DFT results

Compound; Space group; System; Theory; E_form [eV]
Cs2RuCl2Br4; I4/mmm; Cl_Br^{0} center, pure-element reservoirs, 36-atom supercell; r²SCAN+rVV10; -0.29